DFT results

crystal  symmetry  method  result
Pb2Cd2PtAu  F222  SevenNet-l3i5 (machine-learned potential)  modulus of rigidity (Hill average) 10.86 GPa; VRH Young's modulus 30.47 GPa
TaNbCrC3  Imm2  PET-OMat-S (machine-learned potential)  modulus of rigidity (Hill average) 147.8 GPa; VRH Young's modulus 374.4 GPa; Voigt-Reuss-Hill Poisson ratio ν_VRH 0.267; longitudinal wave velocity of the polycrystalline aggregate 7.035 km/s; isotropic aggregate VS 3.968 km/s; Debye characteristic temperature from elastic data 596.9 K